Within r2SCAN, TiNbMoIr [F-43m] is found to have a computed band gap with SOC of 0.00 eV.
Within r2SCAN, HgZr [P4/mmm] is found to have a computed band gap with SOC of 0.00 eV.
MnNa2I5 [Cm] was studied in r²SCAN+U+rVV10, where its computed band gap with SOC equals 0.00 eV.
BiAg4Mg5 [P4/mmm] was studied in r2SCAN, where its computed band gap with SOC equals 0.00 eV.
Within r2SCAN, Au2GeBi [Pmmn] is found to have a computed band gap with SOC of 0.00 eV.
Pd6Au5Zn [Cmmm] was studied in r2SCAN, where its computed band gap with SOC equals 0.00 eV.
TaHfLaN3 [P21/m] was studied in r2SCAN, where its computed band gap with SOC equals 0.00 eV.
Within r²SCAN+rVV10, Bi2InBa [P4/mmm] is found to have a computed band gap with SOC of 0.00 eV.
Within r2SCAN, BaAu4Al8Si [I4/mmm] is found to have a computed band gap with SOC of 0.00 eV.
Sn3Zn6Ca2 [P-62m] was studied in r2SCAN, where its computed band gap with SOC equals 0.00 eV.
Within r2SCAN, Ir9FeV2 [P4/mmm] is found to have a computed band gap with SOC of 0.00 eV.
Al4Ir5Mg [P4/mmm] was studied in r2SCAN, where its computed band gap with SOC equals 0.00 eV.
Zn7Au4Ag [P-1] was studied in r2SCAN, where its computed band gap with SOC equals 0.00 eV.
CaMg3Bi3 [R-3] was studied in HSE06, where its computed band gap with SOC equals 0.00 eV.
Within HSE06, Pd3NiTiZrHfAs4 [Pm] is found to have a computed band gap with SOC of 0.00 eV.
Within HSE06, Mo3GaS6 [Imm2] is found to have a computed band gap with SOC of 1.67 eV.
Co2PtSi4 [R-3m] was studied in r2SCAN, where its computed band gap with SOC equals 0.00 eV.
Within r2SCAN, Al5Pt3Sr [Cmcm] is found to have a computed band gap with SOC of 0.00 eV.
Within r2SCAN, Y2Pd3PtAl4 [P-4m2] is found to have a computed band gap with SOC of 0.00 eV.
Within r2SCAN, Ca2Zn2Sn [Immm] is found to have a computed band gap with SOC of 0.00 eV.
TaTi [P4/mmm] was studied in r2SCAN, where its computed band gap with SOC equals 0.00 eV.
Within r2SCAN, ScHf3Ti2 [P-62m] is found to have a computed band gap with SOC of 0.00 eV.
Within HSE06, ordered W0.5Mo0.5CoP2 [P-6m2] is found to have a computed band gap with SOC of 0.00 eV.
Within r²SCAN+rVV10, Cu2GeTe2 [C2/c] is found to have a computed band gap with SOC of 0.00 eV.